Relaxed structures from a DFT study of interstitial H near the interface of Si3N4 on Si(111)

They can include metastable forms and reference structures, such as a clean host or a free molecule. Learned potentials proposed many of the starting structures, and made any amorphous part.

A periodic cell (H26N83Si172, charge -1), relaxed in r2SCAN:
281
Lattice="11.5491 0 0 0 13.3358 0 -0.9832 0.6514 26.3475" pbc="T T T"
Si 1.618 3.388 0.492
Si 7.431 6.506 0.451
Si 11.145 6.683 0.464
Si 3.62 6.924 0.563
Si 11.229 0.311 0.732
Si 5.28 3.598 0.702
Si 1.791 10.182 0.657
Si 5.69 10.209 0.717
Si 3.496 0.187 0.774
Si 9.324 10.236 0.927
Si 9.347 3.386 1.002
Si 7.499 0.182 1.145
Si 1.649 5.69 1.176
Si 11.322 8.998 1.266
Si 7.477 8.854 1.39
Si 5.447 5.76 1.524
Si 3.689 9.099 1.457
Si 1.579 12.395 1.496
Si 3.49 2.384 1.576
Si 7.264 2.475 1.61
Si 9.325 5.666 1.592
Si 5.472 12.408 1.55
Si 11.33 2.412 1.72
Si 9.44 12.418 1.805
Si 1.682 5.694 3.663
Si 11.333 9.016 3.722
Si 7.456 8.984 3.795
Si 3.645 9.056 3.818
Si 3.567 2.39 3.921
Si 7.394 2.42 3.948
Si 5.521 5.747 3.886
Si 9.359 5.716 3.929
Si 1.639 12.397 3.868
Si 5.494 12.413 3.892
Si 11.316 2.383 4.028
Si 9.434 12.392 4.085
Si 1.701 7.907 4.54
Si 3.575 4.622 4.638
Si 11.327 4.635 4.645
Si 9.405 7.952 4.625
Si 7.429 11.25 4.609
Si 3.58 11.275 4.619
Si 5.494 1.288 4.723
Si 7.424 4.627 4.717
Si 5.532 7.953 4.678
Si 11.34 11.211 4.693
Si 1.68 1.257 4.755
Si 9.34 1.306 4.755
Si 1.704 7.911 6.936
Si -0.245 4.614 7.005
Si 3.602 4.6 7.027
Si 9.388 7.942 6.989
Si 5.526 7.954 7.029
Si -0.224 11.271 7.032
Si 3.604 11.279 6.964
Si 7.42 11.279 6.984
Si 1.693 1.269 7.101
Si 5.526 1.286 7.074
Si 9.349 1.287 7.102
Si 7.453 4.616 7.059
Si 1.701 10.146 7.726
Si 9.36 10.175 7.72
Si 1.657 3.516 7.842
Si -0.225 6.827 7.763
Si 3.614 6.809 7.807
Si 7.445 6.841 7.798
Si 5.507 10.18 7.805
Si 3.625 13.469 7.827
Si 5.544 3.511 7.88
Si 9.377 3.507 7.859
Si -0.253 13.513 7.851
Si 7.422 13.489 7.886
Si 1.701 10.183 10.049
Si 9.356 10.176 10.044
Si -0.224 6.819 10.113
Si 7.427 6.832 10.147
Si 1.642 3.521 10.212
Si 9.333 3.475 10.228
Si 3.634 6.784 10.178
Si 5.497 10.206 10.165
Si -0.246 13.549 10.223
Si 3.651 13.469 10.165
Si 5.577 3.501 10.271
Si 7.408 13.48 10.283
Si -0.243 9.079 10.714
Si 3.598 2.374 10.832
Si 3.57 9.023 10.835
Si 7.441 9.068 10.838
Si 9.366 5.732 10.866
Si 1.706 12.398 10.888
Si 9.381 12.364 10.886
Si 1.688 5.751 11.011
Si -0.284 2.45 11.103
Si 5.559 5.721 11.11
Si 7.442 2.334 11.205
Si 5.489 12.375 11.164
H 5.74 1.164 12.383
Si -0.27 9.095 13.002
Si 3.577 2.378 13.114
Si 3.479 9.041 13.149
Si 9.367 5.818 13.186
Si 7.4 9.08 13.158
Si 9.382 12.346 13.21
Si 1.689 12.462 13.227
Si 1.78 5.807 13.404
Si -0.299 2.57 13.536
Si 7.517 2.337 13.645
Si 5.606 5.73 13.555
Si 5.401 12.284 13.586
Si 9.372 8.057 13.868
Si -0.189 11.266 13.885
Si 1.662 1.39 14.03
Si 5.436 8.081 14
Si 7.457 11.233 14.04
Si 5.376 1.224 14.096
Si 3.644 4.482 14.093
Si 1.528 8.061 14.07
Si -0.249 5.033 14.197
Si 3.398 11.11 14.189
Si 9.543 1.075 14.289
Si 7.66 4.669 14.348
H 7.673 11.014 15.505
N 9.679 8.226 15.591
N 5.374 8.664 15.633
N 0.151 11.22 15.629
N 1.922 1.494 15.741
N 3.54 3.872 15.691
H 6.964 2.191 15.761
N -0.544 5.871 15.819
N 1.035 8.427 15.799
N 2.997 10.441 15.826
N 9.859 13.586 15.851
H 9.37 9.121 15.963
N 4.748 1.19 16.058
N 8.087 4.836 16.055
H 6.104 8.284 16.234
Si 3.363 2.215 16.304
Si -0.426 7.613 16.308
Si 1.328 10.101 16.324
H 1.536 0.781 16.363
H -0.312 3.156 16.63
Si 9.719 5.009 16.637
Si 4.302 9.561 16.629
Si -0.578 12.401 16.655
N 7.123 2.258 16.769
N 10.27 3.384 16.833
Si 8.762 13.357 17.178
Si 5.91 1.143 17.324
Si 7.089 3.94 17.256
Si 4.022 4.386 17.275
N 7.047 13.007 17.257
N 5.625 4.634 17.523
H 3.228 7.621 17.516
H 8.186 7.826 17.536
H 3.53 12.466 17.594
H 1.987 5.416 17.672
N 5.225 10.561 17.675
N 9.675 11.905 17.658
N 0.655 13.05 17.733
N 3.658 8.499 17.8
N 3.249 2.872 17.89
N 2.928 5.528 18.035
N 10.841 8.153 18.048
N 0.998 10.397 18.027
Si 6.616 11.504 18.025
H 0.337 0.567 18.188
N 9.602 5.793 18.173
Si 9.638 2.711 18.264
N 9.379 1.04 18.417
Si 9.284 7.417 18.404
N 7.855 10.356 18.527
N 3.226 12.157 18.514
N 8.164 3.598 18.633
Si 1.56 11.935 18.709
H 10.197 5.397 18.892
N 5.132 1.432 19.021
Si 0.09 9.335 19.039
H 0.162 3.501 19.128
Si 9.25 11.212 19.128
Si 4.461 11.151 19.17
Si 4.44 8.37 19.303
Si 3.764 2.542 19.443
N -0.597 2.894 19.41
N 6.134 8.111 19.371
H 7.334 1.068 19.544
N 5.893 12.062 19.477
Si 3.078 5.566 19.742
Si 7.349 9.252 19.676
Si 8.696 0.664 19.929
H 1.632 1.732 19.917
N 8.482 7.773 19.997
N 10.349 10.155 20.006
Si 7.79 4.172 20.163
N 3.714 7.112 20.153
Si 5.589 13.583 20.163
N 4.059 4.151 20.276
N 6.607 5.41 20.289
N 4.133 9.809 20.265
N 8.604 12.326 20.307
N 1.185 8.994 20.359
N 1.509 11.963 20.445
N 2.438 1.962 20.493
N 1.52 6.102 20.53
Si 6.835 7.009 20.468
Si 2.205 7.679 20.828
H 9.088 7.875 20.818
N 9.281 4.514 20.934
Si 10.379 3.156 20.981
N 9.181 1.811 21.147
N 6.775 3.232 21.23
Si 5.505 4.404 21.217
N 7.206 9.934 21.215
N 4.379 12.955 21.268
Si 1.366 10.486 21.372
N 6.582 0.644 21.568
Si 2.776 12.506 21.617
Si 7.745 11.553 21.707
N 0.33 3.908 21.78
Si 10.216 10.105 21.782
Si 0.662 5.569 21.9
Si 7.619 1.956 21.965
Si 3.774 9.643 22.032
N 6.533 7.354 22.142
Si 2.077 1.946 22.203
N 2.747 10.929 22.339
N 2.736 8.25 22.376
Si 9.428 5.032 22.522
N 10.707 6.206 22.518
Si 6.608 8.974 22.546
N 0.152 10.438 22.519
N 9.124 11.171 22.6
Si 5.496 13.135 22.57
N 9.612 8.699 22.757
N 2.428 13.665 22.775
N 5.186 4.986 22.865
N 6.537 11.888 23.011
H 2.604 5.477 23.103
N 5.083 9.547 23.069
N 0.602 1.914 23.189
N 3.336 2.687 23.244
N 8.055 5.504 23.319
N 1.684 5.879 23.284
N 9.956 3.623 23.42
Si 6.457 6.111 23.384
Si 0.102 3.52 23.486
Si 10.485 7.476 23.647
N 7.82 1.904 23.664
Si 1.978 7.542 23.772
Si 8.91 9.926 23.791
Si 3.304 1.071 24.028
Si 4.394 3.85 23.996
N 4.97 13.907 24.012
N 0.429 8.208 24.133
N 7.293 9.532 24.084
Si 5.949 10.653 24.073
Si 0.2 9.947 24.176
Si 6.364 1.528 24.556
Si 9.126 2.671 24.589
Si 0.592 1.705 24.898
N 5.609 2.988 24.867
N 10.18 10.172 24.904
Si 8.353 5.701 25.001
H 3.914 7.973 24.959
H 2.042 11.188 24.968
N 6.73 6.45 25.149
N 9.683 6.874 25.127
N 0.643 3.484 25.161
H 6.292 3.665 25.205
N 2.97 7.659 25.167
H 4.954 12.258 25.221
H 3.342 5.546 25.319
N 1.143 10.833 25.266
H 10.141 11.099 25.309
N 2.169 0.99 25.384
N 10.354 1.467 25.352
N 3.869 4.683 25.388
N 5.062 11.254 25.379
N 8.536 4.036 25.599
H 7.679 13.329 25.597
H 8.146 11.278 25.838
N 7.079 0.765 25.859

A periodic cell (H26N83Si172, net moment 1 μB), relaxed in r2SCAN:
281
Lattice="11.5491 0 0 0 13.3358 0 -0.9832 0.6514 26.3475" pbc="T T T"
Si 7.429 6.506 0.446
Si 1.613 3.39 0.487
Si 11.141 6.684 0.463
Si 3.617 6.926 0.563
Si 11.225 0.31 0.729
Si 5.276 3.601 0.7
Si 1.789 10.183 0.661
Si 5.686 10.209 0.713
Si 3.492 0.188 0.773
Si 9.319 10.238 0.921
Si 9.344 3.386 0.997
Si 7.492 0.185 1.144
Si 1.642 5.693 1.168
Si 11.315 9.002 1.259
Si 7.473 8.854 1.381
Si 5.443 5.764 1.522
Si 3.686 9.1 1.456
Si 1.573 12.398 1.494
Si 5.466 12.409 1.544
Si 3.484 2.386 1.569
Si 7.258 2.478 1.602
Si 9.322 5.667 1.589
Si 11.325 2.413 1.714
Si 9.433 12.42 1.801
Si 1.662 5.705 3.647
Si 11.318 9.026 3.715
Si 7.444 8.988 3.784
Si 3.631 9.063 3.814
Si 3.549 2.399 3.912
Si 7.379 2.429 3.939
Si 9.347 5.725 3.924
Si 5.505 5.758 3.882
Si 1.625 12.405 3.864
Si 5.479 12.418 3.883
Si 11.3 2.392 4.021
Si 9.42 12.399 4.079
Si 1.684 7.916 4.53
Si 3.55 4.636 4.615
Si 11.314 4.643 4.639
Si 9.392 7.962 4.619
Si 3.565 11.281 4.609
Si 7.415 11.253 4.591
Si 1.662 1.267 4.746
Si 5.476 1.296 4.705
Si 9.323 1.314 4.743
Si 7.411 4.638 4.705
Si 5.518 7.964 4.672
Si 11.325 11.22 4.686
Si 1.682 7.925 6.926
Si 3.559 4.623 6.994
Si 7.426 4.633 7.046
Si 11.286 4.627 7.002
Si 5.505 7.967 7.025
Si 9.369 7.957 6.984
Si -0.244 11.285 7.024
Si 3.581 11.289 6.953
Si 7.402 11.283 6.962
Si 1.666 1.284 7.091
Si 5.497 1.302 7.052
Si 9.328 1.296 7.09
Si 1.678 10.159 7.716
Si 9.341 10.191 7.715
Si 1.638 3.525 7.846
Si 5.494 3.539 7.822
Si 9.352 3.519 7.84
Si -0.246 6.841 7.756
Si 3.589 6.824 7.795
Si 7.425 6.856 7.788
Si 5.487 10.197 7.796
Si -0.277 13.526 7.845
Si 3.597 13.482 7.8
Si 7.393 13.492 7.845
Si 1.678 10.192 10.039
Si 9.343 10.196 10.04
Si -0.242 6.828 10.105
Si 7.403 6.848 10.136
Si 3.615 13.476 10.134
Si 1.635 3.53 10.227
Si 5.548 3.534 10.191
Si 9.352 3.498 10.209
Si 3.618 6.796 10.166
Si 5.485 10.202 10.16
Si 7.393 13.477 10.231
Si -0.268 13.563 10.219
Si -0.262 9.088 10.715
Si 3.603 2.373 10.831
Si 3.546 9.036 10.831
Si 7.436 9.082 10.836
Si 9.341 5.754 10.867
Si 1.678 12.406 10.884
Si 9.361 12.382 10.899
Si 7.434 2.362 11.031
Si 1.673 5.765 11.009
Si -0.295 2.455 11.122
Si 5.54 5.738 11.106
Si 5.46 12.374 11.11
H 5.781 3.44 12.845
Si -0.291 9.1 13.002
Si 3.522 2.35 13.129
Si 3.446 9.074 13.143
Si 9.353 5.845 13.187
Si 7.383 9.096 13.152
Si 9.347 12.362 13.228
Si 1.642 12.47 13.222
Si 6.961 2.646 13.393
Si 1.764 5.814 13.399
Si -0.352 2.609 13.56
Si 5.56 5.797 13.566
Si 5.38 12.309 13.553
Si 9.357 8.077 13.879
Si -0.214 11.264 13.905
Si 1.594 1.378 14.034
Si 5.404 8.131 13.99
Si 7.429 11.25 14.036
Si 3.628 4.482 14.091
Si 1.516 8.071 14.075
Si -0.267 5.06 14.205
Si 3.362 11.137 14.179
Si 5.205 1.178 14.343
Si 9.611 1.036 14.381
Si 7.618 4.779 14.366
H 7.617 11.034 15.504
N 9.682 8.239 15.597
N 5.388 8.725 15.618
N 0.162 11.203 15.638
N 1.915 1.47 15.741
H 7.156 2.132 15.739
N 3.528 3.871 15.693
N -0.545 5.878 15.827
N 1.044 8.423 15.805
N 3.004 10.46 15.824
N 9.94 13.549 15.903
H 9.366 9.123 15.986
N 4.74 1.196 16.086
N 8.105 4.823 16.05
H 6.148 8.37 16.195
Si 3.318 2.236 16.319
Si -0.424 7.622 16.318
Si 1.342 10.094 16.333
H 1.525 0.771 16.378
Si 4.311 9.583 16.634
H -0.295 3.158 16.654
Si 9.733 5.004 16.652
Si -0.536 12.363 16.702
N 7.148 2.244 16.753
N 10.283 3.377 16.844
Si 7.106 3.924 17.247
Si 8.806 13.327 17.206
Si 4.029 4.387 17.277
N 7.075 13.001 17.255
Si 5.956 1.141 17.35
N 5.635 4.604 17.505
H 3.235 7.635 17.507
H 8.201 7.824 17.543
H 3.537 12.436 17.599
H 2 5.429 17.668
N 5.237 10.571 17.683
N 9.704 11.879 17.692
N 3.67 8.509 17.795
N 0.688 13.041 17.757
N 3.249 2.869 17.897
N 2.941 5.527 18.034
N 1.009 10.392 18.035
Si 6.634 11.498 18.035
N 10.848 8.151 18.053
H 0.35 0.55 18.212
N 9.607 5.788 18.184
Si 9.652 2.701 18.277
N 9.396 1.028 18.434
Si 9.292 7.412 18.417
N 7.866 10.348 18.537
N 3.245 12.152 18.529
N 8.171 3.588 18.63
Si 1.584 11.922 18.732
H 10.145 5.365 18.932
N 5.149 1.429 19.005
H 0.17 3.495 19.147
Si 0.1 9.328 19.05
Si 4.481 11.152 19.189
Si 9.259 11.194 19.158
Si 4.449 8.37 19.302
N -0.589 2.886 19.423
N 6.142 8.106 19.369
H 7.345 1.051 19.544
Si 3.77 2.543 19.45
N 5.915 12.066 19.482
Si 3.084 5.566 19.745
Si 7.356 9.244 19.685
Si 8.707 0.654 19.946
H 1.661 1.676 19.919
N 8.489 7.766 20.005
N 10.358 10.139 20.023
N 3.722 7.112 20.149
Si 7.796 4.169 20.162
Si 5.601 13.583 20.165
N 4.069 4.147 20.27
N 6.611 5.406 20.28
N 4.148 9.806 20.271
N 8.613 12.317 20.324
N 1.199 8.989 20.364
N 2.452 1.96 20.493
N 1.532 6.098 20.533
Si 6.838 7.003 20.47
N 1.52 11.954 20.46
Si 2.216 7.675 20.833
H 9.092 7.868 20.829
N 9.288 4.512 20.929
Si 10.385 3.15 20.996
N 9.183 1.807 21.154
N 6.782 3.231 21.227
Si 5.513 4.402 21.217
N 7.215 9.927 21.223
N 4.386 12.945 21.262
Si 1.377 10.476 21.387
N 6.579 0.652 21.57
Si 2.786 12.498 21.628
Si 7.756 11.54 21.722
N 0.343 3.904 21.782
Si 10.226 10.093 21.798
Si 0.671 5.565 21.903
Si 7.621 1.957 21.97
Si 3.786 9.636 22.041
N 6.536 7.347 22.142
Si 2.08 1.945 22.205
N 2.746 8.245 22.379
N 2.76 10.922 22.35
Si 9.432 5.031 22.519
N -0.834 6.201 22.519
N 0.163 10.427 22.53
Si 6.617 8.966 22.554
N 9.135 11.162 22.613
Si 5.501 13.131 22.571
N 9.618 8.69 22.766
N 2.434 13.663 22.773
N 5.19 4.982 22.862
N 6.544 11.886 23.012
H 2.613 5.476 23.102
N 5.094 9.54 23.075
N 0.604 1.909 23.186
N 3.339 2.685 23.243
N 8.059 5.5 23.316
N 1.693 5.877 23.285
N 9.958 3.614 23.406
Si 6.459 6.105 23.385
Si 0.107 3.516 23.485
N 7.821 1.903 23.666
Si 10.493 7.467 23.652
Si 1.986 7.537 23.776
Si 8.918 9.916 23.803
Si 3.307 1.069 24.029
Si 4.395 3.848 23.996
N 4.972 13.904 24.011
N 0.437 8.199 24.139
N 7.3 9.527 24.091
Si 5.956 10.65 24.077
Si 0.209 9.939 24.187
Si 6.365 1.527 24.557
Si 9.129 2.668 24.585
Si 0.592 1.7 24.896
N 5.61 2.986 24.867
N 10.189 10.165 24.914
Si 8.356 5.698 24.998
H 3.923 7.962 24.965
H 2.055 11.175 24.98
N 6.732 6.446 25.147
N 9.684 6.87 25.127
N 0.641 3.481 25.159
H 6.293 3.662 25.206
N 2.975 7.658 25.17
H 4.952 12.256 25.215
N 10.354 1.464 25.348
H 3.339 5.545 25.315
N 1.15 10.829 25.273
H 10.151 11.098 25.307
N 2.169 0.988 25.382
N 3.869 4.684 25.385
N 5.061 11.253 25.375
N 8.541 4.034 25.595
H 7.674 13.324 25.599
H 8.147 11.282 25.832
N 7.077 0.763 25.86

A periodic cell (H26N83Si172, net moment 1 μB), relaxed in r2SCAN:
281
Lattice="11.5491 0 0 0 13.3358 0 -0.9832 0.6514 26.3475" pbc="T T T"
Si 1.614 3.397 0.488
Si 7.43 6.514 0.45
Si 11.142 6.691 0.462
Si 3.618 6.933 0.563
Si 11.224 0.317 0.73
Si 5.276 3.607 0.702
Si 1.789 10.19 0.657
Si 5.687 10.216 0.715
Si 3.492 0.195 0.773
Si 9.321 10.245 0.922
Si 9.345 3.392 0.998
Si 7.494 0.191 1.146
Si 1.645 5.699 1.169
Si 11.318 9.008 1.258
Si 7.475 8.861 1.383
Si 5.444 5.77 1.523
Si 3.686 9.107 1.455
Si 1.574 12.403 1.494
Si 5.467 12.415 1.545
Si 3.485 2.392 1.57
Si 7.26 2.485 1.604
Si 9.324 5.673 1.59
Si 11.327 2.419 1.714
Si 9.435 12.426 1.802
Si 1.673 5.707 3.65
Si 11.326 9.028 3.715
Si 7.451 8.992 3.786
Si 3.639 9.066 3.813
Si 3.558 2.402 3.913
Si 7.388 2.432 3.941
Si 9.356 5.727 3.926
Si 5.514 5.761 3.883
Si 1.632 12.407 3.865
Si 5.487 12.422 3.885
Si 11.309 2.394 4.022
Si 9.428 12.402 4.081
Si 1.693 7.919 4.53
Si 3.562 4.636 4.62
Si 11.324 4.645 4.64
Si 9.4 7.964 4.619
Si 3.574 11.284 4.611
Si 7.423 11.257 4.596
Si 1.671 1.269 4.746
Si 5.485 1.3 4.707
Si 9.333 1.317 4.745
Si 7.419 4.641 4.706
Si 5.526 7.967 4.673
Si 11.334 11.221 4.688
Si 1.696 7.925 6.925
Si -0.246 4.626 7.003
Si 3.581 4.619 7.002
Si 7.443 4.633 7.048
Si 5.518 7.969 7.026
Si 9.382 7.956 6.983
Si -0.231 11.283 7.026
Si 3.595 11.289 6.955
Si 7.415 11.286 6.967
Si 1.68 1.283 7.09
Si 5.514 1.299 7.055
Si 9.34 1.296 7.091
Si 1.693 10.157 7.719
Si 9.354 10.188 7.716
Si 1.655 3.523 7.846
Si 5.52 3.531 7.834
Si 9.368 3.519 7.838
Si -0.232 6.841 7.753
Si 3.604 6.822 7.795
Si 7.438 6.856 7.79
Si 5.5 10.198 7.799
Si -0.262 13.526 7.844
Si 3.612 13.482 7.801
Si 7.408 13.494 7.856
Si 1.694 10.196 10.043
Si 9.351 10.201 10.04
Si -0.224 6.838 10.101
Si 7.419 6.849 10.139
Si 3.632 13.472 10.135
Si 1.648 3.528 10.226
Si 5.553 3.543 10.21
Si 9.363 3.516 10.206
Si 3.626 6.802 10.165
Si 5.5 10.208 10.164
Si 7.398 13.515 10.244
Si -0.258 13.563 10.216
Si -0.248 9.095 10.715
Si 3.614 2.369 10.832
Si 3.562 9.038 10.835
Si 7.447 9.082 10.841
Si 9.364 5.763 10.861
Si 1.693 12.409 10.882
Si 9.365 12.39 10.893
Si 1.686 5.765 11.008
Si 7.446 2.412 11.071
Si -0.285 2.458 11.113
Si 5.547 5.741 11.097
Si 5.478 12.382 11.123
H 7.295 0.566 12.91
Si -0.256 9.07 13.003
Si 3.594 2.339 13.131
Si 3.474 9.029 13.147
Si 9.376 5.811 13.18
Si 7.406 9.084 13.16
Si 9.411 12.327 13.217
Si 1.682 12.445 13.22
Si 1.784 5.798 13.398
Si 7.425 1.99 13.521
Si 5.584 5.726 13.543
Si -0.297 2.583 13.552
Si 5.394 12.291 13.572
Si 9.375 8.053 13.873
Si -0.179 11.235 13.893
Si 1.654 1.364 14.029
Si 5.441 8.088 14.001
Si 7.465 11.249 14.037
Si 3.642 4.465 14.09
Si 1.539 8.045 14.081
Si -0.241 5.035 14.206
Si 3.392 11.099 14.176
Si 9.595 1.038 14.311
Si 7.646 4.709 14.343
Si 5.242 1.162 14.377
H 7.648 11.018 15.505
N 9.686 8.218 15.593
N 5.388 8.681 15.628
N 0.162 11.209 15.636
N 1.917 1.475 15.745
N 3.526 3.876 15.698
H 7.054 2.179 15.765
N -0.537 5.868 15.823
N 1.046 8.42 15.804
N 3.007 10.442 15.822
N 9.886 13.577 15.874
N 8.093 4.814 16.033
H 9.362 9.103 15.974
N 4.727 1.206 16.103
H 6.143 8.336 16.219
Si 3.312 2.247 16.331
Si -0.417 7.613 16.317
Si 1.341 10.095 16.331
H 1.522 0.773 16.376
H -0.315 3.151 16.642
Si 9.729 5.005 16.641
Si 4.31 9.565 16.631
Si -0.563 12.384 16.671
N 7.111 2.27 16.78
N 10.265 3.378 16.84
Si 8.78 13.347 17.194
Si 7.086 3.947 17.26
Si 4.02 4.406 17.281
N 7.053 13.015 17.258
Si 5.934 1.152 17.374
N 5.625 4.65 17.51
H 3.231 7.626 17.517
H 8.195 7.861 17.538
H 3.525 12.437 17.582
H 1.983 5.426 17.679
N 5.23 10.568 17.674
N 9.684 11.898 17.671
N 0.664 13.049 17.74
N 3.665 8.503 17.799
N 3.245 2.887 17.905
N 2.925 5.539 18.038
N 10.847 8.153 18.05
N 1.006 10.395 18.032
Si 6.621 11.506 18.03
H 0.326 0.553 18.204
N 9.583 5.802 18.162
Si 9.637 2.712 18.277
N 9.378 1.04 18.427
Si 9.284 7.429 18.405
N 7.857 10.36 18.532
N 3.231 12.157 18.513
N 8.162 3.608 18.634
Si 1.568 11.931 18.718
H 10.076 5.364 18.932
N 5.132 1.438 19.021
Si 0.095 9.334 19.046
H 0.153 3.512 19.141
Si 9.252 11.209 19.143
Si 4.465 11.153 19.175
Si 4.444 8.374 19.306
N -0.601 2.897 19.419
N 6.137 8.114 19.37
H 7.333 1.065 19.543
Si 3.758 2.554 19.46
N 5.895 12.072 19.476
Si 3.076 5.575 19.749
Si 7.351 9.255 19.681
Si 8.695 0.665 19.941
H 1.641 1.706 19.922
N 8.485 7.774 19.999
N 10.351 10.153 20.012
Si 7.786 4.177 20.17
N 3.717 7.117 20.155
Si 5.588 13.585 20.17
N 4.06 4.157 20.277
N 6.603 5.415 20.287
N 4.138 9.813 20.267
N 8.603 12.327 20.314
N 1.19 8.997 20.363
N 2.438 1.969 20.497
N 1.523 6.108 20.534
Si 6.834 7.012 20.471
N 1.513 11.964 20.45
Si 2.209 7.684 20.834
H 9.091 7.876 20.821
N 9.281 4.523 20.93
Si 10.377 3.16 20.995
N 9.174 1.817 21.15
N 6.772 3.237 21.231
Si 5.504 4.412 21.223
N 7.208 9.937 21.219
N 4.378 12.955 21.268
Si 1.369 10.486 21.379
N 6.576 0.653 21.569
Si 2.776 12.508 21.625
Si 7.749 11.552 21.717
N 0.334 3.914 21.781
Si 10.219 10.105 21.789
Si 0.663 5.574 21.903
Si 7.614 1.962 21.97
Si 3.778 9.646 22.038
N 6.533 7.357 22.143
Si 2.073 1.952 22.209
N 2.751 10.932 22.344
N 2.739 8.255 22.379
Si 9.427 5.041 22.52
N -0.841 6.211 22.518
N 0.155 10.44 22.523
Si 6.611 8.977 22.551
N 9.128 11.173 22.606
Si 5.496 13.139 22.574
N 9.613 8.702 22.761
N 2.428 13.671 22.775
N 5.184 4.992 22.867
N 6.539 11.894 23.012
H 2.605 5.483 23.105
N 5.087 9.55 23.071
N 0.598 1.917 23.187
N 3.334 2.693 23.244
N 8.054 5.509 23.318
N 1.686 5.885 23.286
N 9.952 3.621 23.405
Si 6.455 6.116 23.387
Si 0.101 3.524 23.486
N 7.816 1.909 23.666
Si 10.488 7.479 23.65
Si 1.98 7.546 23.776
Si 8.913 9.928 23.797
Si 3.302 1.076 24.03
Si 4.39 3.856 23.998
N 4.968 13.912 24.013
N 0.431 8.211 24.135
N 7.295 9.536 24.087
Si 5.951 10.658 24.076
Si 0.204 9.951 24.181
Si 6.361 1.535 24.559
Si 9.125 2.676 24.586
Si 0.588 1.709 24.897
N 5.606 2.994 24.868
N 10.184 10.177 24.909
Si 8.353 5.707 25
H 3.917 7.977 24.962
H 2.05 11.187 24.973
N 9.682 6.879 25.126
N 0.637 3.49 25.159
H 6.289 3.671 25.207
N 6.729 6.455 25.15
N 2.972 7.665 25.169
H 4.95 12.263 25.218
N 10.351 1.471 25.349
H 3.34 5.555 25.318
N 1.146 10.838 25.269
H 10.145 11.109 25.304
N 2.165 0.996 25.383
N 3.866 4.692 25.388
N 5.058 11.259 25.377
N 8.539 4.042 25.595
H 7.674 13.334 25.599
H 8.145 11.29 25.833
N 7.075 0.771 25.861
